Q: What does r²SCAN give for substitutional Na on the B site in zinc-blende BN (charge state +1, 3 unpaired electrons)?
A: The on-site force constant of Na along the softest direction is 17.2 eV/Å², the on-site force constant of Na along the intermediate principal axis is 17.2 eV/Å² and the largest eigenvalue of the on-site force-constant matrix of Na is 18.7 eV/Å².

Task: estimate the GGA-PBEsol result for a Na interstitial in cubic BP (q = +1).
Answer: diagonal element of the isotropic on-site force-constant matrix of Na 19.9 eV/Å²

Q: What does GGA-PBEsol give for a Na interstitial in 4H-SiC (P6_3mc) (polytype 4H, total charge Q = +1) (remark: from a small supercell, whose images affect the defect strongly)?
A: The on-site force constant of Na along the softest direction is 15.8 eV/Å², the on-site force constant of Na along the intermediate principal axis is 22.9 eV/Å² and the largest eigenvalue of the on-site force-constant matrix of Na is 22.9 eV/Å².

Task: estimate the GGA-PBEsol result for a Na interstitial in zinc-blende GeSi (F-43m) (ordered approximant, net defect charge +1 e).
Answer: diagonal element of the isotropic on-site force-constant matrix of Na 7.2 eV/Å²

Q: What does HSE give for substitutional Na on the Al site in zinc-blende AlP (q = -2) (remark: its small supercell probably lowers the symmetry)?
A: The on-site force constant of Na along the softest direction is 5.1 eV/Å², the on-site force constant of Na along the intermediate principal axis is 5.1 eV/Å² and the largest eigenvalue of the on-site force-constant matrix of Na is 5.3 eV/Å².

Q: What does HSE give for Na on Ga's site in ZnInGaO4 (R3m) (ordered model, charge -2) (remark: its small supercell probably lowers the symmetry)?
A: The on-site force constant of Na along the softest direction is 7.4 eV/Å², the on-site force constant of Na along the intermediate principal axis is 8.0 eV/Å² and the largest eigenvalue of the on-site force-constant matrix of Na is 8.1 eV/Å².

Q: What does HSE give for substitutional Na on the Ga site in GaN (q = -2)?
A: The on-site force constant of Na along the softest direction is 8.0 eV/Å², the on-site force constant of Na along the intermediate principal axis is 8.9 eV/Å² and the largest eigenvalue of the on-site force-constant matrix of Na is 8.9 eV/Å².

Task: estimate the GGA-PBEsol result for a Na interstitial in Ge (q = +1) (remark: the host's gap nearly or wholly closes in this functional).
Answer: diagonal element of the isotropic on-site force-constant matrix of Na 5.9 eV/Å²

Q: What does HSE give for Na on Al's site in wurtzite AlN (P63mc) (charge -2)?
A: The on-site force constant of Na along the softest direction is 8.1 eV/Å², the on-site force constant of Na along the intermediate principal axis is 10.0 eV/Å² and the largest eigenvalue of the on-site force-constant matrix of Na is 10.0 eV/Å².

Task: estimate the r²SCAN result for substitutional Na on the Al site in α-Al2O3 (R-3c) (q = -2).
Answer: on-site force constant of Na along the softest direction 9.9 eV/Å², on-site force constant of Na along the intermediate principal axis 15.4 eV/Å² and largest eigenvalue of the on-site force-constant matrix of Na 15.4 eV/Å²

Q: What does GGA-PBEsol give for Na on Ga's site in beta-Ga2O3 (C2/m) (octahedral Ga site, charge -2)?
A: The on-site force constant of Na along the softest direction is 5.4 eV/Å², the on-site force constant of Na along the intermediate principal axis is 8.7 eV/Å² and the largest eigenvalue of the on-site force-constant matrix of Na is 9.5 eV/Å².